## O adsorbed on monolayer Re on W(110) under -1.05% strain
PET-MAD (a learned potential) results
O adsorption energy at 1/4 ML coverage: -4.03 eV
oxygen adsorption energy for the coverage step from 1/4 to 1/2 ML: -4.07 eV
adsorption energy E_ads of the O added between 1/2 and 1 ML: -3.53 eV
perpendicular O–substrate stretch at θ = 1/4 ML: 494 cm-1

## Rh Σ27(115) with H_i at site 2 and P_Rh at the tight GB site
r2SCAN meta-GGA results
segregation energy per defect: -0.447 eV
excess free volume: 1.09 Å

## Ru grain boundary on (101̄1) with its loosely packed Ru atom replaced by C
PET-MAD (a learned potential) results
segregation energy per defect: 0.207 eV
γGB: 0.65 J m⁻²
excess free volume: 0.610 Å

## formation of H₃Si–SiF(OH)–OH from SiF(OH) and H₃Si–OH by insertion
CCSD(T) at the basis limit results
binding energy Eb of the complex: 18.53 kJ/mol
insertion barrier height: 33.46 kJ/mol
reaction energy ΔE: -155.78 kJ/mol

## H₃Si–OSi(OH)₃
CCSD(T) at the basis limit results
energy required to break the Si-O bond: 5.769 eV
ΔE for the reaction with one F atom: -0.762 eV
energy change on reaction with one CF radical: -1.107 eV

## reaction of H₃Si–OSiH₃ with HF and CH₃OH
MP2 (Psi4, basis: jun-cc-pV(Q+d)Z) results
reaction barrier: 0.086 eV
reaction energy: -0.167 eV

## Ga_Ge at the a-Ti₀.₅₀(Si,Ge)0.50/Si₀.₅Ge₀.₅ contact (plane 5, site 3, 3 Ge + 1 Si neighbours, sample 9)
PET-MAD (a learned potential, unrelaxed) results
ΔE_seg (bulk reference): -0.014 eV

## O/Re(0001) system at an applied strain of +10.5%
PET-MAD (a learned potential) results
O adsorption energy at 1/4 ML coverage: -5.19 eV
oxygen adsorption energy for the coverage step from 1/4 to 1/2 ML: -4.83 eV
adsorption energy E_ads of the O added between 1/2 and 1 ML: -4.01 eV
perpendicular O–substrate stretch at θ = 1/4 ML: 476 cm-1

## sample 21 of the a-Ti₀.₅₀(Si,Ge)0.50/Si₀.₅Ge₀.₅ contact stack with Sb-for-Si substitution at film site 5 (next to 7 Ti and 1 Ge)
PET-MAD (a learned potential, unrelaxed) results
ΔE_seg (bulk reference): -1.06 eV

## S-doped a-Ti₀.₅₀Si₀.₅₀/Si contact (wide-cell sample 8, dopant on Si site 6 in plane 4, with 4 Si neighbors)
r2SCAN (our DFT code, on VASP's structure) results
ΔE_seg (bulk reference): -1.38 eV
change in electron Schottky barrier height: -0.428 eV

## oxygen on Lu(0001) at +3% strain
PET-MAD (a learned potential) results
O adsorption energy at 1/4 ML coverage: -7.51 eV
oxygen adsorption energy for the coverage step from 1/4 to 1/2 ML: -7.38 eV
adsorption energy E_ads of the O added between 1/2 and 1 ML: -7.37 eV
perpendicular O–substrate stretch at θ = 1/4 ML: 253 cm-1

## oxygen on a monolayer of Tc on Ru(0001)
r2SCAN (VASP, four layers) results
O adsorption energy at 1/4 ML coverage: -3.84 eV
work function change at 1/4 ML: 0.15 eV
perpendicular O–substrate stretch at θ = 1/4 ML: 534 cm-1

## oxygen on Hf(0001) at +3% strain
r2SCAN (our DFT code) results
remark: may be unconverged
work function change at 1/4 ML: -0.21 eV

## a Σ3 twist (110) grain boundary in Mo with its roomy atom taken out and S for its tight atom
PET-MAD (a learned potential) results
segregation energy per defect: -1.03 eV
excess free volume: 0.968 Å

## P-decorated Σ7(123) GB in Co (interstitial position 1)
r2SCAN (our DFT code) results
segregation energy per defect: -1.30 eV
γGB: 0.499 J m⁻²

## oxygen on Mo(110) at +0.8% strain
PET-MAD (a learned potential) results
O adsorption energy at 1/4 ML coverage: -5.10 eV
oxygen adsorption energy for the coverage step from 1/4 to 1/2 ML: -4.85 eV
adsorption energy E_ads of the O added between 1/2 and 1 ML: -4.24 eV
perpendicular O–substrate stretch at θ = 1/4 ML: 473 cm-1

## P-doped a-Pt₀.₅₀Si₀.₅₀/Si contact sample 2 (dopant on Si site 1, layer 1, coordination: 2 Pt + 2 Si)
r2SCAN (VASP, relaxed) results
ΔE_seg (bulk reference): -0.82 eV
change in electron Schottky barrier height: -0.136 eV
excess volume introduced by the dopant: 0.965 Å³

## P for Si in plane 1 (site 3, with 2 Ti, 2 Ge and 2 Si as neighbours) at a contact of amorphous Ti0.33(Si,Ge)0.67 on Si0.5Ge0.5, sample 4
HSE06+SOC results
ΔE_seg (bulk reference): -0.67 eV
change in electron Schottky barrier height: -0.0774 eV

## As-for-Si substitution at plane 3, site 1 (4-fold coordinated by Si) in a-Ti₀.₅₀Si₀.₅₀-on-Si contact sample 14
a tunnelling model on HSE06+SOC results
log10 of the specific contact resistance in Ω cm²: -9.26

## As-doped a-Ti₀.₅₀(Si,Ge)0.50/Si₀.₅Ge₀.₅ interface (sample 15, dopant on Si site 2 of the film, next to 1 Ti, 2 Ge and 2 Si)
HSE06+SOC results
ΔE_seg (bulk reference): -0.904 eV
change in electron Schottky barrier height: -0.165 eV

## In-doped a-Ti₀.₅₀Si₀.₅₀/Si contact (wide-cell sample 9, dopant on Si site 8 in plane 4, with 4 Si neighbors)
HSE06+SOC results
ΔE_seg (bulk reference): -0.841 eV
change in electron Schottky barrier height: 0.408 eV

## N hopping along Ge(for Si⁰)-Ge(for Si¹⁺)-S(for O) at a Si(111)/SiO2 interface, model A (entry 19: Si-Si 2.30 Å, Si-O-Si 135°)
PET-MAD (a learned potential) results
formation energy E_f relative to the atom in bulk crystalline Si: -0.407 eV
Em: 1.91 eV

## single B hop via Si⁰-Si²⁺-O (Si(001)/SiO₂ interface, model A, entry no. 32, r(Si-Si) = 2.36 Å, θ(Si-O-Si) = 142°, strain ε = +2.0%)
PET-MAD (a learned potential) results
formation energy E_f relative to the atom in bulk crystalline Si: 1.97 eV
site energy difference (final site minus initial site): -0.000122 eV

## Σ11(113) grain boundary in Ir with substitutional P at the loose site
r2SCAN meta-GGA results
segregation energy per defect: -1.67 eV
γGB: -1.58 J m⁻²
excess free volume: 1.30 Å
grain boundary specific resistivity: 1.305 fΩ m²